Calculated properties

Q: What does GGA-PBEsol give for orthorhombic Ti<sub>15</sub>Al<sub>6</sub>Bi<sub>2</sub>As in Fmmm?
A: The lowest q = 0 optical phonon frequency ν<sub>opt</sub> (minus sign if imaginary) is 62.55 cm^-1.

Q: What does PET-OMAD-S (machine-learned potential) give for tetragonal Rb<sub>2</sub>CdPbTe<sub>4</sub> in I-42m?
A: The lowest q = 0 optical phonon frequency ν<sub>opt</sub> (minus sign if imaginary) is 27.07 cm^-1.

Task: estimate the SevenNet-l3i5 (machine-learned potential) result for rhombohedral Ga<sub>5</sub>N<sub>3</sub>P<sub>2</sub> in R3m.
Answer: lowest q = 0 optical phonon frequency ν<sub>opt</sub> (minus sign if imaginary) 55.64 cm^-1

Q: What does PET-MAD-S 1.6+D3(BJ) (machine-learned potential) give for triclinic C<sub>14</sub>H<sub>30</sub>Cl<sub>2</sub>N<sub>4</sub>O<sub>8</sub> in P1 (external pressure of 1 GPa)?
A: The lowest q = 0 optical phonon frequency ν<sub>opt</sub> (minus sign if imaginary) is 33.67 cm^-1.

Task: estimate the GGA-PBEsol result for tetragonal CuAg<sub>4</sub>Zn<sub>4</sub> in I4/mmm.
Answer: lowest q = 0 optical phonon frequency ν<sub>opt</sub> (minus sign if imaginary) 74.97 cm^-1

Q: What does GGA-PBEsol give for cubic CaLi<sub>2</sub>Ga in Fm-3m?
A: The lowest q = 0 optical phonon frequency ν<sub>opt</sub> (minus sign if imaginary) is 130.5 cm^-1.

Task: estimate the r²SCAN+D3(BJ) result for triclinic C<sub>6</sub>Al<sub>2</sub>Cl<sub>10</sub>N<sub>2</sub>S<sub>4</sub> in P-1 (external pressure of 1 GPa).
Answer: lowest q = 0 optical phonon frequency ν<sub>opt</sub> (minus sign if imaginary) 37.13 cm^-1

Task: estimate the EAM (force field) result for orthorhombic ordered Ti<sub>0.25</sub>Zr<sub>0.75</sub>Pt in Pmmm.
Answer: lowest q = 0 optical phonon frequency ν<sub>opt</sub> (minus sign if imaginary) 23.38 cm^-1